Simulation summary

formula & symmetry & method & result \\
\hline
barium copper thorium selenide Ba$_2$Cu$_2$ThSe$_5$ & C2/m & r2SCAN+rVV10 & cell volume per atom 26.3 Å^3/atom \\
lanthanum gold oxide LaAu$_2$O$_4$ & C2/c & r2SCAN & one-dimensional r.m.s. amplitude of vibration of lanthanum atoms at 0 K 0.034 Å; one-dimensional r.m.s. amplitude of vibration of gold atoms at 0 K 0.030 Å; one-dimensional r.m.s. amplitude of vibration of oxygen atoms at 0 K 0.057 Å \\